According to SCAN, Ti2AgCu intermetallic (P4mm, No. 99) has an electronic density of states near the Fermi level (within about 0.2 eV) of 0.553 states/eV per atom and an average electron speed at the Fermi level of 3.833 10⁵ m/s.